First-principles data

SrBe2P2 [P-3m1, #164]; HSE; calculated band gap 1.22 eV
K2MgSbI [Pmmn]; HSE; calculated band gap 1.58 eV
Mg5Al2O8 [R3m]; r²SCANh; calculated band gap 6.07 eV
RbP2N3F2 [P31m, #157]; HSE; calculated band gap 6.56 eV
Cs2NaBiBr6 [Fm-3m, #225]; r²SCAN+rVV10; calculated band gap 3.47 eV
RbAuCl3 [I4/mmm, #139]; HSE; calculated band gap 0.78 eV
CaGa2Te4 [I-4]; HSE; calculated band gap 2.29 eV
ScBr3 (scandium tribromide) [R-3, #148]; DD-r²SCANH with spin-orbit coupling; calculated band gap 5.08 eV [measured: optical gap 3.5 eV (p to d band edge, approximate, optical absorption)]
Cs3LuBr6 [R-3c, #167]; GGA-PBE; calculated band gap 4.41 eV
BaPd4Ge4 [I422]; r²SCAN; calculated band gap 0.00 eV
KVF3 (potassium vanadium trifluoride) [P-1, #2]; GGA-PBE; calculated band gap 1.18 eV
CsHg2Br5 [P21/m, #11]; r²SCAN+rVV10; calculated band gap 2.21 eV
CaMgNiH4 [P213, #198]; GW (G0W0 from r²SCAN); calculated band gap 2.83 eV
Co2NiAl4 [P4/mmm, #123]; r²SCAN; calculated band gap 0.00 eV
InTcO4 [I41/a]; r²SCAN; calculated band gap 0.71 eV
rock-salt erbium monoantimonide [Fm-3m, #225]; r²SCAN+rVV10 (remark: 4f levels left out); calculated band gap 0.00 eV
Ta2O5 (tantalum(V) oxide) [Pmmm, #47]; HSE; calculated band gap 1.58 eV [measured: Ta2O5 (phase not stated): band gap 3.9 eV]
wurtzite-stannite Cu2CdSiS4; DD-r²SCANH with spin-orbit coupling; calculated band gap 2.55 eV [measured: band gap 2.45 eV (wurtz-stannite, 300 K, indirect)]
CsBi(SO4)2 [P-3, #147]; HSE; calculated band gap 6.09 eV
BaSiB2O6 [P1, #1]; G0W0 with spin-orbit coupling; calculated band gap 8.94 eV
KRuP [P213]; r²SCAN+rVV10; calculated band gap 0.00 eV
PdF3 [R-3]; GGA-PBE; calculated band gap 0.25 eV
chalcopyrite copper gallium selenide [I-42d, #122]; HSE; calculated band gap 1.35 eV [measured: band gap 1.64 eV]
La2MgO4 [P42/ncm]; HSE; calculated band gap 4.63 eV
Tl2AgBSe4 [P-1, #2]; HSE; calculated band gap 1.62 eV
Cs3Cd2F7 [I4/mmm, #139]; HSE; calculated band gap 5.83 eV
Pb2ZnWO6 (lead zinc tungstate) [R3, #146]; an optimally tuned hybrid with spin-orbit coupling; calculated band gap 3.67 eV
LaZnPO [P4/nmm, #129]; an optimally tuned hybrid with spin-orbit coupling; calculated band gap 1.46 eV [measured: band gap 1.5 eV (approximate)]
Ca2FeNbO6 [R3, #146]; r²SCAN+U; calculated band gap 2.85 eV
Na3BiMg2O6 [C2/m, #12]; r²SCAN; calculated band gap 2.62 eV
N3S4Cl [P21/m, #11]; HSE; calculated band gap 2.35 eV
NiCuAl2 [P4/mmm, #123]; r²SCAN; calculated band gap 0.00 eV